Sn$_2$MgLa (space group I$\bar{4}$2m), compare: mixture by PBEsol against the same mixture relaxed again => formation energy with respect to competing phases (PBEsol) -24 meV/atom
MoZnN$_2$ (space group P6$_3$mc), compare: mixture by PBEsol against the same mixture relaxed again => formation energy with respect to competing phases (PBEsol) -27 meV/atom